DFT results

Within rev-vdW-DF2, one Cl atom filling a single Ru vacancy 2.1 Å beneath the Al/Ru-terminated (110) facet of RuAl (remark: this method missed its lab check on pure metals) is found to have a Cl_Ru defect formation energy with chemical potentials fixed by gas-phase HCl minus ½ H2 for Cl and the elemental solid for Ru of 2.90 eV and an E_segr from a like site at 4.2 Å depth to this site (negative if exothermic) of -0.27 eV. Pyridine adsorbed on amorphous SiO2 with 4.1 OH per nm² (1.45 nm² cell) was studied in r²SCAN+rVV10 (remark: one patch of a glass that a learned potential made; the slab has a lower form), where its change in surface dipole moment per simulation cell upon adsorption (positive when its positive end faces outward) equals 0.06 e Å, its zero-point vibrational energy correction to E_ads equals 0.03 eV and its harmonic-limit adsorption entropy at 250 °C, 1 bar equals -164 J/(mol K). the reaction XeF2(g) + e⁻ → XeF(g) + F⁻(g) was studied in r²SCAN-D4//ωB97X-D3(BJ) (remark: not checked against measurements), where its 0 K thermochemical limit for the reaction equals -0.96 eV. surface dissociation of OH* to H* + O* on Ru(10-15) precovered by oxygen (8.9 atoms nm⁻²) (cell cross-section 1.35 nm^2) was studied in RPBE//rev-vdW-DF2 (remark: not checked against measurements; the layer rearranges into a higher form than its reference, and a lower one may exist; the search may have missed a lower arrangement of the layer), where its reaction energy with each species adsorbed separately equals 0.93 eV. SiCl4 adsorbed on bare W-terminated WC(0001) (coverage 1.14 per nm², reacted: split into SiCl2 (on W) and 2 × Cl (on W), 2 Si-Cl bonds opened) was studied in vdW-DF2 (remark: the same calculation in r2SCAN+rVV10 missed its lab check; other products may be lower), where its adsorption energy of the reacted state relative to the gas-phase molecule (negative if exothermic) equals -3.06 eV. A Zr atom (bonded to 8 O at 2.09 to 2.67 Å; bonded to the added O; 3.7 Å into the amorphous ZrO2 from the electrode's outer plane) at interstitial O (1.9 Å into the amorphous ZrO2 from the electrode's outer plane) in a stack of amorphous ZrO2 layer between (001)-oriented TiN electrodes with an additional 5.2 oxygen atoms per square nanometre was studied in PBEsol ΔSCF on r²SCAN geometries (remark: atoms' shifts narrowly missed their lab check; one small model of the interface; includes a wider rearrangement of the stack), where its Zr 3d binding energy shift with respect to the same atom without the defect equals 0.23 eV, its initial-state component of the Zr 3d CLS vs. the same atom in the defect-free cell equals 0.28 eV and its core-hole screening contribution to the Zr 3d shift with respect to the same atom in the absence of the defect equals -0.05 eV. An O atom (bonded to 2 In and 1 Ga; 2.90 Å from the defect) at interstitial H (charge -1; as H on metal; nearest metals In at 1.8 Å, In at 2.0 Å, Ga at 3.0 Å, Ga at 3.0 Å and In at 3.1 Å) in amorphous form of InGaZnO4 was studied in LAK on r²SCAN geometries (remark: such values missed their lab check; a learned potential made the glass; usually not the lowest form at this charge; includes a lasting rearrangement of the glass), where its ¹⁷O quadrupolar coupling constant C_Q equals 4.60 MHz. Within HSE06+rVV10 on r²SCAN+rVV10 geometries, one chromium atom on an unsupported, defect-free monolayer of 1T-PtSe2 (remark: not checked against measurements; may not be converged; a trap on the path costs more to leave; assumes that the spin changes freely) is found to have a ΔE‡ for passage through the sheet, relative to the landing site of 1.19 eV. An In atom (bonded to 6 O; 3.75 Å from the defect) at an O vacancy (charge +2; the missing O was bonded to 1 In, 2 Ga and 1 Zn; nearest metals In at 2.2 Å, Ga at 2.2 Å, Ga at 2.4 Å, Zn at 3.1 Å and Ga at 3.2 Å) in amorphous In-Ga-Zn oxide (In:Ga:Zn = 4:2:3) was studied in r2SCAN meta-GGA (remark: such values missed their lab check, which had only other elements; a learned potential made the glass; the structure isn't a minimum in HSE06), where its ¹¹⁵In quadrupolar coupling constant C_Q equals 159 MHz and its ηQ equals 0.61. wurtzite ZnO with Mg on 33.3% of the cation sites ((0001) film at -1% biaxial strain, one quasi-random Zn32Mg16O48 cell) was studied in DFT-LDA (remark: not checked against measurements), where its kt² equals 9.1 %. Within RPBE + Boltzmann transport, CrB-type vanadium monoboride [Cmcm] (remark: the same calculation in r2SCAN missed its lab check) is found to have an electrical resistivity due to phonon scattering at 673 K, current along a of 38.8 μΩ·cm, a ρph along the b axis at 673 K of 26.3 μΩ·cm, a c-axis phonon-limited resistivity at 673 K of 26.2 μΩ·cm and a direction-averaged phonon-limited resistivity at 673 K of 29.4 μΩ·cm. Within LAK on r²SCAN geometries, an O atom (of a hydroxyl; neighbours Ga at 1.87 Å (which has 4 O), Zn at 1.98 Å (4 O); H at 0.987 Å; 0.99 Å from the defect) at interstitial H (charge +1; as a hydroxyl; nearest metals Zn at 2.4 Å, Ga at 2.4 Å, In at 2.4 Å, Ga at 2.8 Å and In at 2.8 Å) in amorphous InGaZnO_x (In/Ga/Zn molar ratio 1/2/1) (remark: such values missed their lab check; a learned potential made the glass) is found to have a ¹⁷O quadrupolar coupling constant C_Q of -5.12 MHz and a ηQ of 0.66.